Computed values

| Formula | Space group | System | Method | Remark | Result |
|---|---|---|---|---|---|
| SnSSe | - | sheet | PBE | doubtful | VBM depth below vacuum 6.00 eV |
| VWN2 | Imm2 | +2.4% uniaxial strain along [001] | PBE | - | density of states within about 0.2 eV of the Fermi energy 0.544 states/eV per atom; ⟨v_F⟩ 3.672 10⁵ m/s; total energy per atom referenced to zero strain 9.443 meV/atom; σ (uniaxial, tension positive) 13.15 GPa |
| MgCuZn | Imma | +1.6% (001) biaxial strain | PBEsol | - | density of states within about 0.2 eV of the Fermi energy 0.247 states/eV per atom; total energy per atom referenced to zero strain 3.585 meV/atom; ⟨σ_∥⟩ (tension positive) 2.542 GPa |
| BeSnCTe | I2₁2₁2₁ | external pressure of 4.5 GPa | r2SCAN | doubtful | density of states within about 0.2 eV of the Fermi energy 0.102 states/eV per atom |